Compound	Space group	Theory	Intensity of the strongest IR band in the 770–1250 cm⁻¹ region relative to the total IR intensity at all frequencies [%]	I_IR of the most intense line in the range 770–1250 cm⁻¹ [km/mol per formula unit]	Total IR intensity per unit volume between 770 and 1250 cm⁻¹ [km/mol per Å³]
lithium disilicate (Li₂Si₂O₅)	Ccc2	DFT (r2SCAN)	16	957	33.46
cristobalite-like boron phosphate	-	DFT (r2SCAN)	30	1793	77.86